DFT results

DFT (r2SCAN) gives a substitutional Ag impurity at the Mg site (AgMg) (site 1 of 4) in ZnMg7S8 [Cmmm] (on 1 of 21 sublattice sites) a net magnetic moment of the simulation cell (spin only) of 1 μB and a maximum site-projected spin moment of 0.252 μB.

DFT-PBE gives a neutral N vacancy in a sheet of AlN (32-atom cell) a net magnetic moment of the simulation cell (spin only) of 1 μB and a maximum site-projected spin moment of 0.018 μB.

DFT (r2SCAN) predicts that a substitutional Se impurity at the Br site (SeBr) (3-fold site) in CdY2P2Br2 [R3m] (12.5% Se-doped) (remark: doubtful) has a net magnetic moment of the simulation cell (spin only) of 0.996 μB.

PBE+D3(BJ) gives a substitutional Fe impurity at the Mo site (FeMo) (site 1 of 2) in Mo2W2S3Se5 [P3m1] (on 1 of 6 sublattice sites) a net magnetic moment of the simulation cell (spin only) of 2 μB and a maximum site-projected spin moment of 1.349 μB.